Calculated properties

crystal; symmetry; case; functional; remark; result
Pb₂TiO₄ (lead titanium oxide); I4/mmm; with the lattice vectors of Ca₂TiO₄; r²SCAN; doubtful; electron band mass 0.68 m_0
SrAuP (strontium gold phosphide); I-4m2; -; r²SCAN; -; lowest ω_opt(Γ) (< 0 if imaginary) 55.07 cm^-1
Hf₃Sc₃Rh₄In₆ intermetallic; Amm2; -; GGA-PBEsol; -; enthalpy of formation -0.66 eV atom⁻¹
Pb₆CdSe₇ (lead cadmium selenide); I4/mmm; -; PET-OMat-S (machine-learned potential); -; enthalpy of formation -0.54 eV atom⁻¹
Mg₄La₂PtCd intermetallic; Amm2; -; GGA-PBEsol; -; enthalpy of formation -0.41 eV atom⁻¹
Y4Au3Zn; P4/mmm; -; LDA (VWN); -; density of states within about 0.2 eV of the Fermi energy 0.676 states/eV per atom
MgIn2O4; Cmce; -; r²SCAN; -; enthalpy of formation -2.04 eV atom⁻¹
In8As7Sb; P-4m2; +2.4% biaxial strain in the (001) plane; r²SCAN; -; "a-axis length 8.938 Å; length of lattice vector c 5.987 Å; crystallographic density Dx 5.432 g cm⁻³; nearest-neighbor distance averaged over all atoms 2.673 Å; d_min(As–first shell) 2.659 Å; maximum first-shell bond length around arsenic 2.692 Å"